{"compound": "the aqueous oxidation of the Ga-As bond of Ga(OH)2(H2O)-AsH2 (a cluster model of GaAs) by HO2⁻", "system": "3 further explicit waters, etchant at 1 mol/L, multistep oxidation", "method": "ωB97M-V/C-PCM//B3LYP-D4", "remark": "this method missed its lab check; includes the metal's uptake of water; the metal may hold too few waters", "free energy of the first intermediate with respect to the isolated reactants, after oxidant splitting with the bond intact and no new non-aqua group on the metal, 25 °C [kJ mol⁻¹]": -255.5, "ΔG‡(TS2, H transfer) measured from the separated reactants at 25 °C [kJ mol⁻¹]": -216.4, "Gibbs energy of the second intermediate relative to the separated reactants, with the bond intact and no new group other than water on the metal after the oxidant has split, 25 °C [kJ mol⁻¹]": -282.8, "Gibbs energy ΔG of transition state 3 (gallium–oxygen bond formation) at 25 °C with respect to the reactants at infinite separation [kJ mol⁻¹]": -258.0, "Gibbs energy of the third intermediate relative to the separated reactants (with the bond whole and a new group other than water on the metal after the oxidant has split, 25 °C) [kJ/mol]": -263.4}
{"compound": "wet-etch step in which aqueous HF2⁻ breaks the Ge-O bond of the GeO2 cluster model Ge(OH)3-OGe(OH)3", "system": "extra explicit waters: 3, etchant: 1 M, mechanism: associative", "method": "ωB97M-V/C-PCM//B3LYP-D4", "remark": "this method missed its lab check", "G(first intermediate, adduct) − G(separated reactants) at 25 °C [kJ mol⁻¹]": -12.5}
{"compound": "the aqueous cleavage of the Si-C bond of SiF3-CH2NH2 (a cluster model of a low-k film, as made or after a plasma) by HF2⁻", "system": "3 further explicit waters, etchant at 1 mol/L, associative path", "method": "r2SCAN-D4/SMD//B3LYP-D4", "remark": "this method missed its lab check", "G(first intermediate, adduct) − G(separated reactants) at 25 °C [kJ mol⁻¹]": -71.8, "free energy of the second transition state (formation of the Si–F bond) relative to the isolated reactants at 25 °C [kJ mol⁻¹]": -46.6, "Gibbs free energy of the second intermediate (adduct) relative to the separated reactants at 25 °C [kJ mol⁻¹]": -83.3, "Gibbs energy of the third transition state relative to the separated reactants (Si-C breaks and 3 H transfers, 25 °C) [kJ/mol]": 25.3, "Gibbs free energy of the product complex relative to the separated reactants at 25 °C [kJ mol⁻¹]": -184.3}
{"compound": "the aqueous oxidation of the Si-Sn bond of SiH3-SnH3 (a cluster model of SiGeSn) by HO2⁻", "system": "3 further explicit waters, etchant at 1 mol/L, multistep oxidation", "method": "ωB97M-V/C-PCM//B3LYP-D4", "remark": "this method missed its lab check", "G(first intermediate, adduct) − G(separated reactants) at 25 °C [kJ mol⁻¹]": 9.4, "G(INT2) − G(separated reactants) at 25 °C (bond broken, new group on the center) [kJ mol⁻¹]": -25.2, "Gibbs energy of the third transition state relative to the separated reactants (Sn-O forming and O-O breaking, 25 °C) [kJ mol⁻¹]": 13.4}